Ag6AsPO8 [R3, No. 146] by HSE06 (remark: doubtful) -> E_form -1.0 eV atom⁻¹
BaSrBiF2 [I4mm, No. 107] by SevenNet-0 (machine-learned potential) -> E_form -2.7 eV atom⁻¹